Computed values

HSE06 predicts that a Cl–Sc defect pair (Cl_C–Sc_Si) in 4H-SiC (P63mc) (4H polytype, charge +1, spin 1/2, on the quasi-cubic site of C and the quasi-cubic site of Si, about Cs symmetry, nucleus: C with 4 Si at 1.87 to 1.89 Å, 4.37 Å from the atom with the most spin, mean of 2 alike) has an isotropic HFCC for ¹³C of 36.0 MHz, a b(¹³C) (where A∥ = a + 2b) of 1.25 MHz, a net spin within the atom's Voronoi cell of 0.016 electrons, a l = 0 projected spin population in the atom's PAW sphere of 0.005 electrons and a spin-up minus spin-down p occupation in the atom's PAW sphere of 0.006 electrons.